{"formula": "otherwise H-covered Si(001)-2×1", "case": "reaction Ge2H6(g) → Ge2H5* + H* (dissociative adsorption) at neighbouring atoms of two dimers in one row (bare Si and bare Si), 2.36 nm² cell", "xc": "transition-state theory on rev-vdW-DF2//r2SCAN+rVV10", "remark": "r2SCAN+rVV10 missed its lab check on barriers; the saddle may be that of another motion", "log10 of the number of barrier crossings per second per free site from the gas at 1 Torr, 600 °C": 4.4, "log10 of the number of barrier crossings per second per free site from the gas at 1 Torr, 800 °C": 3.9, "log10 of the number of barrier crossings per second per free site from the gas at 1 Torr, 1000 °C": 3.6}
{"formula": "amorphous SiO2 surface with a coverage of 4.1 OH/nm²", "case": "etch step (*O)2SiF2 + PF3(g) → (*O)SiF3 + *OPF2 (PF3 breaking the Si-O back bond; once the site has reacted with 1 HF), cleavage of the 1.61 Å bond of the Si initially coordinated by F at 1.57 and 1.58 Å and O at 1.60 and 1.61 Å, cell area 1.45 nm²", "xc": "transition-state theory on RPBE//r2SCAN+rVV10", "remark": "r2SCAN+rVV10 missed its lab check on barriers; one patch of a glass that a learned potential made; one site of one small amorphous model; the surface is metastable, as it has a lower form", "decadic logarithm of the barrier-crossing frequency per vacant site in s⁻¹ from the gas at 1 Torr and 25 °C": -40.3, "decadic logarithm of the barrier-crossing frequency per vacant site in s⁻¹ from the gas at 1 Torr and 250 °C": -22.7, "decadic logarithm of the barrier-crossing frequency per vacant site in s⁻¹ from the gas at 1 Torr and 600 °C": -13.1}